Simulation summary

r2SCAN+U gives CoSnTa2O8 (C2/c) a ρ of 8.06 g/cm^3 and an energy relative to competing phases of 1 meV per atom.

DFT-r2SCAN predicts that Fe7Ga4Al20 (Pm-3) (temperature: 300) has a lattice contribution to the c-axis thermal conductivity at room temperature from Boltzmann transport theory at the r2SCAN level of 1.54 W m-1 K-1.

strained cells' levels (r2SCAN, without spin-orbit coupling) predicts that Y3AlTe4Se2 (Cmc21) (temperature: 900, bands: hse06, carriers: holes, doping: 19) has a hole deformation potential Ξh of 3.4 eV.

DFT-r2SCAN predicts that Y3Ga5Si (P-62m) has a volume of 20 A^3/atom.

r2SCANh predicts that LiAlTiO4 (Pnma) (remark: without LO-TO splitting) has a highest optical phonon frequency at Γ of 849 1/cm.

r2SCAN+rVV10 gives CdZn3(CN2)4 (C2) a net spin moment of 0.0 μ_B/atom.

DFT-r2SCAN predicts that Hf2TiB6 (P6/mmm) has a shear modulus of elasticity of 254 GPa and a modulus of elasticity of 574 GPa.

DFT-HSE06 predicts that BaEuF4 (I41/amd) has a calculated band gap of 2.6 eV.